Simulation summary

[PET-OMAD-S (machine-learned potential)] K4ClF3 (Pm-3m): polycrystalline shear wave velocity = 2.491 km s⁻¹, Θ_D (elastic) = 291.1 K
[DFT (PBEsol)] YSc2GaN4 (Cmmm): polycrystalline shear wave velocity = 4.542 km s⁻¹, Θ_D (elastic) = 664.5 K
[DFT (PBEsol)] MoPt2-type WPt2: polycrystalline shear wave velocity = 2.730 km s⁻¹, Θ_D (elastic) = 367.9 K
[DFT-LDA] ordered Sr0.5Ca0.5 (P4/mmm): polycrystalline shear wave velocity = 1.728 km s⁻¹, Θ_D (elastic) = 164.1 K
[DFT (PBEsol)] ordered GaSb0.5P0.5 (P-4m2): polycrystalline shear wave velocity = 2.760 km s⁻¹, Θ_D (elastic) = 316.0 K
[DFT (PBEsol)] InI (Cmcm), at 4 GPa: polycrystalline shear wave velocity = 1.598 km s⁻¹, Θ_D (elastic) = 170.7 K
[DFT (PBEsol)] Na4HF3 (Pm-3m): polycrystalline shear wave velocity = 3.413 km s⁻¹, Θ_D (elastic) = 482.9 K
[DFT (PBEsol)] ordered Ge0.25Si0.75 (P-4m2), +2.4% biaxial strain in the (110) plane: polycrystalline shear wave velocity = 4.277 km s⁻¹, Θ_D (elastic) = 508.2 K